| formula | case | functional | remark | ΔE‡ from the separately adsorbed reactants [eV] |
|---|---|---|---|---|
| reaction Ru(PhEt)(chd)* + O* → Ru(PhEt)* + cyclo[CH(O)CH2CH2CHCHCH]* on Ru(0001) | PhEt: ethylbenzene, chd: 1,3-cyclohexadiene | r²SCAN+rVV10//rev-vdW-DF2 | the same calculation in rev-vdW-DF2 missed its lab check; the path may rise further; only an estimate, as no saddle converged | 1.18 |
| reaction Mo(CH2CHCH2)Cp(CO)2* + O* → Mo(CH2CHCH2)Cp(CO)* + CO2* on Mo(321) | - | r²SCAN+rVV10//rev-vdW-DF2 | the same calculation in rev-vdW-DF2 missed its lab check; the barrier may be far too high, as the path may not begin at the reactant's lowest pose; only an estimate, as no saddle converged | 3.92 |
| reaction SiF* + H* → HF* + Si* on Rh(211) | - | optB88-vdW//rev-vdW-DF2 | the same calculation in rev-vdW-DF2 missed its lab check | 1.94 |
| reaction SiI* + H* → HI* + Si* on Si-terminated TiSi(210) (axes b < c < a) | - | r²SCAN+rVV10//rev-vdW-DF2 | the same calculation in rev-vdW-DF2 missed its lab check; the saddle is only one stage's, and another may be higher; DFT didn't follow the whole path | 1.86 |
| WCl(ad) + H(ad) → W(ad) + HCl(ad) on W(110) | - | optB88-vdW//rev-vdW-DF2 | the same calculation in rev-vdW-DF2 missed its lab check; only an estimate, as no saddle converged | 2.36 |
| reaction Al(CH3)3* + TiBr4* → Al(CH3)3Br* + TiBr3* on the Al-terminated Al3Ti(110) surface | - | optB88-vdW//rev-vdW-DF2 | the same calculation in rev-vdW-DF2 missed its lab check; the program warned about an electronic state | 1.02 |
| reaction of adsorbed cyclo[C(CHCH3)CHCHCHCH] with adsorbed O to adsorbed cyclo[C(CHCH2)CHCHCHCH] and OH on Ir(211) | - | RPBE//rev-vdW-DF2 | - | 1.26 |
| reaction N(CH3)2* + N2H4* → HN(CH3)2* + NH2NH* on N-terminated ε-TaN(10-11) | - | r²SCAN+rVV10//rev-vdW-DF2 | the same calculation in rev-vdW-DF2 missed its lab check | 0.39 |
| H abstraction from NH3* by Me-amd* yielding NH2* and HMe-amd* on the (111) surface of copper | HMe-amd: N,N'-dimethylacetamidine, Me-amd: N,N'-dimethylacetamidinate | optB88-vdW//rev-vdW-DF2 | the same calculation in rev-vdW-DF2 missed its lab check | 0.73 |
| the reaction Al(CH3CH(CH2)CH3)3* + Ti(N(CH3)2)2Cl2* → Al(CH3CH(CH2)CH3)3Cl* + Ti(N(CH3)2)2Cl* on Al-terminated γ-TiAl(110) | - | RPBE//rev-vdW-DF2 | - | 0.37 |
| the reaction MoF6* + Si* → MoF5* + SiF* on Si-terminated tetragonal MoSi2(112) precovered with 16.9 Si per nm² | 1.24 nm² cell | optB88-vdW//rev-vdW-DF2 | the same calculation in rev-vdW-DF2 missed its lab check on clean surfaces' barriers; the layer rearranges into a lower form than its reference; the surface itself rearranges; the layer has a lower arrangement that the search missed; the path may rise further; only an estimate, as no saddle converged | 1.49 |
| elementary step *SiN(CH3)2 + *H → *HN(CH3)2 + *Si on the Ni-terminated (100) surface of δ-phase Ni2Si (b < a < c setting) | - | rev-vdW-DF2 | this method missed its lab check | 1.56 |